Simulation summary

skutterudite LaRu4P12, ε_biax = -1.5% in the (001) plane
functional: PET-MAD-S 1.6 (machine-learned potential)
cell volume per atom: 15.2 Å³/atom

Ta2TiC2 (space group R-3m, #166)
functional: DFT-PBEsol
cell volume per atom: 12.1 Å³/atom

wurtzite GaAs (space group P6_3mc, #186), ε_biax = -0.75% in the (0001) plane
functional: RPBE
ΔE vs. the undeformed cell: 1.382 meV atom⁻¹
mean in-plane stress (negative in compression): -1.083 GPa

Fe2SbTe (space group P-6m2, #187)
functional: DFT (LDA)
density of electronic states g(E) within roughly 0.2 eV on either side of the Fermi level: 0.839 states/eV per atom
mean magnitude of the group velocity on the Fermi surface: 3.258 10⁵ m/s
spin polarization around the Fermi energy: -21.38 %
largest local magnetic moment (spin contribution): 1.217 μ_B